Simulation summary

r2SCAN + Landauer transport predicts that Si at the Σ = 9 (221)[11̄0] symmetric tilt grain boundary in fcc Cu (substituting for Cu, 2.61 solute atoms per nm²) (remark: this method missed its lab check on pure metals' clean boundaries; may not be converged) has an excess specific resistance relative to the clean boundary of 0.042 fΩ m², a specific resistance (resistance × area) of 0.292 fΩ m², an electron reflection coefficient R (mean) of 24.9 % and a Landauer conductance per unit area of 0.8550 ×10¹⁵ S/m².
LAK + Landauer transport predicts that B-decorated Σ3 (111)[11̄0] STGB of BCC Mo (interstitial, 1.45 solute atoms per nm²) (remark: the same calculation in r2SCAN missed its lab check on pure metals' clean boundaries; may not be converged) has an excess specific resistance relative to the clean boundary of 0.013 fΩ m², a specific resistance (resistance × area) of 0.817 fΩ m², an electron reflection coefficient R (mean) of 48.7 % and a Landauer conductance per unit area of 0.5961 ×10¹⁵ S/m².
PBEsol + Landauer transport predicts that substitutional Zn on Al sites at the Σ3 (112)[11̄0] STGB in CsCl-structured NiAl (2.49 solute atoms per nm²) (remark: the same calculation in r2SCAN missed its lab check on pure metals' clean boundaries; may not be converged) has an excess specific resistance relative to the clean boundary of 0.014 fΩ m², a specific resistance (resistance × area) of 0.295 fΩ m², an electron reflection coefficient R (mean) of 23.6 % and a Landauer conductance per unit area of 0.8022 ×10¹⁵ S/m².
LAK + Landauer transport predicts that P at the Σ5 [001] symmetric tilt grain boundary with (210) boundary plane in fcc Rh (interstitial, 3.1 solute atoms per nm²) (remark: the same calculation in r2SCAN missed its lab check on pure metals' clean boundaries; may not be converged) has an excess specific resistance relative to the clean boundary of 0.089 fΩ m², a specific resistance (resistance × area) of 0.391 fΩ m², an electron reflection coefficient R (mean) of 48.1 % and a Landauer conductance per unit area of 1.231 ×10¹⁵ S/m².
LAK + Landauer transport gives the Cu-decorated (112̄2)[11̄00] symmetric tilt grain boundary in hcp Ru (substituting for Ru, 4.23 solute atoms per nm²) (remark: the same calculation in r2SCAN missed its lab check on pure metals' clean boundaries; may not be converged) an excess specific resistance relative to the clean boundary of 0.197 fΩ m², a specific resistance (resistance × area) of 0.590 fΩ m², an electron reflection coefficient R (mean) of 49.8 % and a Landauer conductance per unit area of 0.8442 ×10¹⁵ S/m².
PBEsol + Landauer transport predicts that Co substituting for Ru at the Σ5 (310)[001] symmetric tilt grain boundary in CsCl-type RuAl (3.55 solute atoms per nm²) (remark: the same calculation in r2SCAN missed its lab check on pure metals' clean boundaries; what a magnetic solute adds depends strongly on the functional; may not be converged) has an excess specific resistance relative to the clean boundary of -0.17 fΩ m², a specific resistance (resistance × area) of 2.08 fΩ m², an electron reflection coefficient R (mean) of 73.2 % and a Landauer conductance per unit area of 0.3523 ×10¹⁵ S/m².
PBEsol + Landauer transport gives S at the coherent twin boundary of a Σ3 (111)[11̄0] symmetric tilt bicrystal of fcc Ir (substituting for Ir, 5.21 solute atoms per nm²) (remark: the same calculation in r2SCAN missed its lab check on pure metals' clean boundaries; may not be converged) an excess specific resistance relative to the clean boundary of 0.495 fΩ m², a specific resistance (resistance × area) of 0.591 fΩ m², an electron reflection coefficient R (mean) of 53.1 % and a Landauer conductance per unit area of 0.8982 ×10¹⁵ S/m².